{"compound": "LiBSe2O8", "space_group": "P-4, tetragonal", "method": "r2SCAN", "formation energy [eV/atom]": -1.2}
{"compound": "Rh2Pd3Bi4", "space_group": "Cmcm, orthorhombic", "method": "r2SCAN+rVV10", "volume [Å³/atom]": 20}
{"compound": "NdAlBi2", "space_group": "P6/mmm", "method": "r2SCAN+rVV10", "volume [Å³/atom]": 29}
{"compound": "AcCo2Ni3", "space_group": "Pmma, orthorhombic", "system": "double counting: fixed, bands: r2scan, kelvin: 600", "method": "r2SCAN+DMFT at 600 K with a fixed double counting, paramagnetic", "paramagnet's gap by DMFT [eV]": 0.0, "paramagnet's largest lasting local moment along one axis by DMFT [μB]": 0.77, "largest instantaneous local moment along one axis by DMFT [μB]": 1.53}
{"compound": "CoTi2Te5", "space_group": "P63/mmc", "method": "r2SCAN+rVV10", "computed band gap [eV]": 0.0}
{"compound": "K2Sr3Si8", "space_group": "P-43m, cubic", "method": "HSE06", "computed least direct gap [eV]": 1.44, "computed band gap with spin-orbit coupling [eV]": 1.44}
{"compound": "CaGa2As2", "space_group": "R-3m, rhombohedral", "method": "r2SCAN+rVV10", "density [g/cm³]": 4.83, "energy above competing phases [meV/atom]": -22, "cohesive energy [eV/atom]": 3.65, "expt.": "CaGa2As2 (trigonal): density = 4.793 g/cm³ (200 K, calculated from X-ray cell)"}
{"compound": "Th2BC", "space_group": "Cmcm, orthorhombic", "method": "r2SCAN", "density [g/cm³]": 10.59, "energy above competing phases [meV/atom]": 138, "cohesive energy [eV/atom]": 6.71}
{"compound": "SrRhAl", "space_group": "P-62m, hexagonal", "method": "r2SCAN", "formation energy [eV/atom]": -0.5}
{"compound": "Th3As4", "space_group": "I-43d", "system": "(611) surface", "method": "r2SCAN+rVV10", "remark": "may be polar", "surface energy [J/m2]": 1.4}
{"compound": "AgCuSF6", "space_group": "P21, monoclinic", "method": "r2SCAN+rVV10", "net magnetic moment [μB/atom]": 0.0}
{"compound": "Hf2GeO2", "space_group": "Cmcm, orthorhombic", "method": "r2SCAN", "computed band gap [eV]": 0.0}
{"compound": "K3Tc2O4F3(001) surface", "space_group": "I4/mmm, tetragonal", "method": "r2SCAN", "surface energy [J/m2]": 0.1}
{"compound": "SnGeS3", "space_group": "P21/m, monoclinic", "method": "rev-vdW-DF2", "formation energy [eV/atom]": -0.4}
{"compound": "CrNb12O12", "space_group": "Im-3m, cubic", "method": "r2SCAN", "net magnetic moment [μB/atom]": 0.1}
{"compound": "V4As3", "space_group": "Cmcm, orthorhombic", "method": "PBEsol", "net magnetic moment [μB/atom]": 0.0}